The reaction Na-O + NH3 → Na-NH2 + H-O of one molecule with one Na-O bond in vitreous Na2Si2O5 (sodium–oxygen bond of 2.28 Å taken as representative, attacked sodium with 5 O neighbours, leaving oxygen bonded to 1 Si and 3 Na at 86°, 99° and 134° to the bond, with the molecule nearby before it reacts) was studied in r²SCAN+rVV10 (remark: a learned potential made the glass; other bonds change too), where its Bader charge on Na at the site of attack equals 0.89 e, its Bader charge on the leaving O atom equals -1.60 e, its Bader charge on the N atom of the molecule equals -1.35 e and its net Bader charge on the transferring H equals 0.44 e.